Calculations on Sb on Ti's site in anatase TiO2 in I41/amd (in its lowest form at each charge) with DFT-r2SCAN (remark: not checked against measurements) yield a lowest principal value of the defect elastic dipole, q = +1, Fermi energy at the valence-band maximum (expansion positive) of 6.4 eV, an elastic dipole tensor, middle principal component, q = +1, E_F at VBM, positive if the defect expands the lattice of 6.4 eV and a largest principal value of the elastic dipole tensor in charge state +1 with the Fermi level at the VBM (positive for lattice expansion) of 7.2 eV.

Calculations on Ar at an interstitial site in monoclinic HfO₂ in P2₁/c, No. 14 (ground-state configuration along the migration path) with DFT-PBEsol (remark: not checked against measurements) yield a lowest principal elastic dipole moment at charge 0 (positive sign: defect expands the lattice) of 11.7 eV, an intermediate eigenvalue of the elastic dipole tensor in charge state 0 (positive for lattice expansion) of 15.1 eV and a largest principal value of the elastic dipole tensor in charge state 0 (positive for lattice expansion) of 17.9 eV.

Calculations on the vacancy–H complex (V_La–Hᵢ) in hexagonal La₂O₃ in P3̄m1, No. 164 (lowest formation energy configuration for each q) with DFT-HSE06 (remark: not checked against measurements) yield a lowest principal value of the defect elastic dipole, q = -2, Fermi energy at the valence-band maximum (expansion positive) of 4.5 eV, an elastic dipole tensor, middle principal component, q = -2, E_F at VBM, positive if the defect expands the lattice of 6.4 eV and a largest principal value of the elastic dipole tensor in charge state -2 with the Fermi level at the VBM (positive for lattice expansion) of 7.8 eV.

With DFT-r2SCAN, we obtain for Se substituting for O in beta-Ga₂O₃ in C2/m, No. 12 (lowest formation energy configuration for each q) (remark: not checked against measurements) a lowest principal elastic dipole moment at charge 0 (positive sign: defect expands the lattice) of 14.7 eV, an intermediate eigenvalue of the elastic dipole tensor in charge state 0 (positive for lattice expansion) of 16.8 eV and a largest principal value of the elastic dipole tensor in charge state 0 (positive for lattice expansion) of 23.1 eV.